Simulation summary

DFT-r2SCAN run on Cs2TiGe3O9 [P63/m] finished: maximum phonon frequency = 954 cm-1, phonon band centre = 356 cm-1, Debye characteristic temperature from the first moment of the phonon spectrum = 682 K, largest gap in the vibrational density of states (VDOS) = 180 cm-1, zero-point vibrational energy = 66.1 meV atom⁻¹, specific heat at constant volume at 298 K = 0.421 J g⁻¹ K⁻¹
r²SCAN+rVV10 run on Cs2 Pa1 Se6 Y2 [C2/m] finished: maximum phonon frequency = 222 cm-1, highest zone-centre LO frequency = 221 cm-1, phonon band centre = 117 cm-1, Debye characteristic temperature from the first moment of the phonon spectrum = 225 K, largest gap in the vibrational density of states (VDOS) = 0 cm-1, zero-point vibrational energy = 21.8 meV atom⁻¹